First-principles data

| Crystal | Space group | Functional | Remark | Mixing energy relative to TiGeO4 and TiSiO4 in the Cmmm structure [meV per atom] |
|---|---|---|---|---|
| ordered TiSi0.5Ge0.5O4 | #71 | r²SCAN+D3(BJ)-ATM | doubtful: it includes the strain energy of another functional's geometry | 2.724 |